Q: What does r²SCAN+rVV10 give for IrTa₂O₇ (space group #127)?
A: The formation energy is -2.25 eV per atom.

Task: estimate the r²SCAN+U result for Ni₂FeF₇ (space group #2).
Answer: density 4.44 g/cm³ and energy above competing phases 11 meV/atom